DFT results

Hf2IrAu3 (P4mm) | r²SCAN | absorptive part of the interband relative permittivity at 3 eV: 23 | absorptive part of the interband relative permittivity at 5 eV: 13
β-niobium oxyphosphate (Pnma) | r²SCAN shifted to the HSE06 gap | refractive index for 589 nm light polarised parallel to the a-axis: 1.92 | n (E ∥ b, λ = 589 nm): 1.99 | refractive index for 589 nm light polarised parallel to the c-axis: 1.94
Cu₃Pd₁₂Ti (P4/mmm) | r²SCAN | g(EF): 0.96 per eV per atom
GeInMg₄Pt₂ (P-6m2) | r²SCAN | absorptive part of the interband relative permittivity at 0.5 eV: 18 | absorptive part of the interband relative permittivity at 0.75 eV: 19 | absorptive part of the interband relative permittivity at 1 eV: 29 | absorptive part of the interband relative permittivity at 1.25 eV: 18 | absorptive part of the interband relative permittivity at 1.5 eV: 19 | absorptive part of the interband relative permittivity at 2 eV: 19
alpha-quartz germanium dioxide | GW (G₀W₀@r²SCAN) | calculated minimum direct band gap: 6.78 eV | QP renormalization factor Z_VBM: 0.79 | Z factor at the conduction band edge: 0.85 | calculated energy gap including spin-orbit interaction: 6.70 eV | calculated lowest direct bandgap including spin-orbit interaction: 6.78 eV [observed: band gap 6.6 eV (hexagonal, quartz type)]
AsAuC₂V₄ (P-6m2) | r²SCAN | volume-normalised absorption cross-section of a small spherical particle in water over 400–700 nm: 17 μm²/μm³ | volume-normalised absorption cross-section of a small spherical particle in water over 700–1350 nm: 4.2 μm²/μm³
LaPdSb (P6₃/mmc) | r²SCAN+rVV10 | g(EF): 0.19 per eV per atom
PdRh₃Sc₄ (P4/mmm) | r²SCAN | bandwidth of hyperbolic dispersion: 0.00 eV | mean interband ε″ (800–2500 nm): 32
Sc3P2Te (P-3m1) | r²SCAN | average Bader volume per Sc atom: 11.1 Å³ | average Bader volume per P atom: 28.1 Å³ | average Bader volume per Te atom: 35.4 Å³
AsP₃S₂Sc₆ (C2/m) | r²SCAN | CIE 1976 lightness: 63 | a* value: 0.00 | b* (CIELAB color): -5 | C*: 5
La₂O (P4/mmm) | r²SCAN | g(EF): 0.99 per eV per atom
CsCuF₄Rb (Cmcm) | r²SCAN+U | Cs 5p orbital occupancy per atom: 5.9 | Cs 5p-band center vs. VBM (occupied states): -6.41 eV | Rb 4p orbital occupancy per atom: 6.0 | Rb 4p-band center vs. VBM (occupied states): -9.10 eV | Cu 3d orbital occupancy per atom: 9.1 | Cu 3d-band center vs. VBM (occupied states): -3.36 eV